{"compound": "cubic TaC", "space_group": "Fm3̄m", "system": "Ca diffusing by the vacancy mechanism, Ta sublattice, paired with V_Ta, rich limits at the elemental references or the onset of spontaneous vacancy formation, other compounds not considered", "method": "r²SCAN", "remark": "this method missed its lab check; a saddle isn't fully relaxed; diffusion in real samples may be far faster", "diffusion activation energy at the equilibrium vacancy concentration under Ta-rich conditions [eV]": 8.16, "diffusion activation energy at the equilibrium vacancy concentration under C-rich conditions [eV]": 7.53}
{"compound": "cubic Mo₃Si", "space_group": "Pm3̄n", "system": "Li diffusing by the vacancy mechanism, Mo sublattice, paired with V_Mo, rich limits at the elemental references or the onset of spontaneous vacancy formation, other compounds not considered", "method": "r²SCAN", "remark": "this method missed its lab check; diffusion in real samples may be far faster", "diffusion activation energy at the equilibrium vacancy concentration under Mo-rich conditions [eV]": 4.50, "diffusion activation energy at the equilibrium vacancy concentration under Si-rich conditions [eV]": 4.06}
{"compound": "Nb4N3", "space_group": "I4/mmm", "system": "Zn migration by the vacancy mechanism, on Nb's site, paired with a vacancy of Nb, rich limits set by the pure elements or spontaneous vacancies, ignoring other compounds", "method": "RPBE on r²SCAN geometries", "remark": "the same calculation in r2SCAN missed its lab check; diffusion in real samples may be far faster", "diffusion activation energy at the equilibrium vacancy concentration under Nb-rich conditions [eV]": 4.51, "diffusion activation energy at the equilibrium vacancy concentration under N-rich conditions [eV]": 3.14}
{"compound": "hexagonal Ti₃SiC₂", "space_group": "P6₃/mmc", "system": "Ge diffusing by the vacancy mechanism, Si-site substitutional–vacancy pair, vacancy also on the Si site", "method": "PBEsol on r²SCAN geometries", "remark": "the same calculation in r2SCAN missed its lab check; diffusion in real samples may be far faster", "equilibrium-vacancy diffusion activation energy with μ_Si set to bulk Si [eV]": 3.24}